[r²SCAN] substitutional fluorine impurity (F_O) in low-density (5.53 g cm⁻³) amorphous InGaZnO₄, mean over sites (remark: a learned potential made the glass; not checked against measurements; a lower hop is often missed; one hop doesn't show how mobile it is; the sites that gave a value needn't be typical): lowest single-hop barrier (charge +1, F moves to another place) = 1.39 eV
[HSE06] oxygen vacancy in amorphous In–W–O (In:W = 5:1), mean over 3 sites with 1 In around the O site (remark: a learned potential made the glass; not checked against measurements): lowest single-hop barrier (charge +2, the vacancy moves) = 0.74 eV
[HSE06] interstitial H in amorphous In-Al oxide (In:Al = 2:1), mean over sites (remark: a learned potential made the glass; not checked against measurements; only 6 of 12 sites gave a value; in r2SCAN it would probably ionise first at most sites; a larger cell would probably lower r2SCAN's barrier at some sites): lowest single-hop barrier (charge -1, from H on metal to a hydroxyl) = 1.07 eV
[DD-PBE0] an interstitial N2 molecule in amorphous In-Zn oxide (In:Zn = 1:5), mean over sites beside voids (remark: a learned potential made the glass; not checked against measurements; a lower hop is often missed; one hop doesn't show how mobile it is): lowest single-hop barrier (charge 0, N2 moves to another place) = 1.55 eV
[r²SCAN] a-Sn-Zn-O (Sn:Zn = 1:2) containing an H_i defect, mean over sites (remark: a learned potential made the glass; not checked against measurements; only 6 of 18 sites gave a value; in r2SCAN it would probably ionise first at some sites): lowest single-hop barrier (charge -1, from H on metal to a hydroxyl) = 0.81 eV
[HISS] V_O in a-In-Sn-Zn-O (In:Sn:Zn = 4:1:1), mean over sites (remark: a learned potential made the glass; not checked against measurements): lowest single-hop barrier (charge +2, the vacancy moves) = 0.69 eV
[HSE06] oxygen vacancy in amorphous In–Sn–O (In:Sn = 1:1), mean over 3 sites with 2 In + 2 Sn around the O site (remark: a learned potential made the glass; not checked against measurements): lowest single-hop barrier (charge +2, the vacancy moves) = 0.47 eV
[r²SCAN] interstitial H₂ in a-InGaZnO with In:Ga:Zn = 4:2:3, mean over sites beside voids (remark: a learned potential made the glass; not checked against measurements): lowest single-hop barrier (charge 0, H2 moves to another place) = 1.33 eV